With DFT-r2SCAN, we obtain for Au2Bi2Sn (space group P21/m, No. 11) a density of states within about 0.2 eV of the Fermi level of 0.364 states/eV per atom.
Calculations on substitutional Ta on the Hf site in Hf3NZn3 (space group Fd-3m, No. 227) (1/12 substitution) with DFT-PBEsol yield a substitution energy of 0.60 eV.
With DFT-HSE06, we obtain for the (100) ordered In0.2Ga0.8As surface (space group I-4m2, No. 119) (4.1 Å thin film) a surface energy of 0.49 J/m2.
Calculations on Ge substituting for Ga in Zn2Ga (space group I4/mmm) (1 in 9) with WC (remark: doubtful: it includes the strain energy of another functional's geometry) yield a substitution energy of 0.69 eV.